First-principles data

Within r2SCAN+rVV10, trigonal SSeSn₃Te (space group P3m1, #156) (remark: without LO-TO splitting) is found to have an ω_max(Γ) of 196 1/cm.
Cu2ZnSnO4 (space group P-3m1) was studied in r2SCAN, where its mean density of states in a window of roughly ±0.2 eV centred on EF equals 0.371 states/eV per atom, its spin polarization P close to the Fermi level equals -70.23 % and its highest spin magnetic moment among all atomic sites equals 0.188 μ_B.
Within rev-vdW-DF2, rhombohedral CGe₄Si₅ (space group R3m, #160) (uniaxially strained by +1% along [11̄00]) is found to have a mean density of states in a window of roughly ±0.2 eV centred on EF of 0.049 states/eV per atom.
Within PBEsol, rhombohedral CGe₄Si₃Sn₂ (space group R3m, #160) is found to have a volume of 21.7 Å3/atom.
Within GW (G0W0 from LDA), HfZrO4 (space group P-4m2) (+1.5% biaxial strain in the (001) plane, other dimensions held) is found to have a calculated smallest valence-to-conduction band gap at the same k-point of 5.940 eV.
Within PBE, orthorhombic magnesium zirconium titanium oxide (Mg₂ZrTiO₆) (space group Amm2, #38) is found to have a ΔEf of -2.79 eV per atom.
Within PBEsol, a sheet of AsB is found to have an IP of 4.96 eV.
A sheet of GeS₂Se₂Sn (uniaxial ε = -1% along the shortest lattice translation) was studied in MS2, where its calculated smallest valence-to-conduction band gap at the same k-point equals 0.673 eV.